Computed values

RhMn2Se4 (No. 12) (parallel spin alignment) was studied in vdW-DF-cx, where its net moment equals 0.79 μB/atom. Within r2SCAN+SOC, In3Pu (No. 123) (+2.4% biaxial strain parallel to (001)) (remark: not the ground state) is found to have a net moment of 0.00 μB/atom. Within OFR2, CuRhF6 (No. 12) (C2/m ordered phase, 100% dissimilar pairs) is found to have a net moment of 0.25 μB/atom. Within HISS, Ba2MnS3 (Pnma) (remark: not the ground state) is found to have a net moment of 0.83 μB/atom. stibivanite (Sb2VO5) (C2/c) (spins ferromagnetic) was studied in optB86b-vdW+U, where its net moment equals 0.12 μB/atom. Within HSE06 hybrid DFT, Lu4Sc2CoO12 (P1) is found to have a net moment of 0.16 μB/atom. Within WC, NaCl-type erbium phosphide (+3.6% biaxial strain parallel to (110)) (remark: not the ground state; doubtful: the run may have ended in a false, metastable or unconverged electronic or spin state) is found to have a net moment of 1.39 μB/atom. VSnPtS6 (P3m1) was studied in DFT-LDA, where its net moment equals 0.12 μB/atom. Within DFT (PBEsol), Pt6Co5Mo (No. 71) is found to have a net moment of 0.75 μB/atom. Within HSE06+D3(BJ), VMo2Se4Te2 (No. 156) is found to have a net moment of 0.11 μB/atom. Within r2SCAN meta-GGA, Fe4ZnGa3 (R-3m) (-2.4% uniaxial strain along [1-100], other dimensions held) is found to have a net moment of 1.23 μB/atom. Ag2VGaO4 (C2/m) was studied in HSE06 hybrid DFT, where its net moment equals 0.00 μB/atom.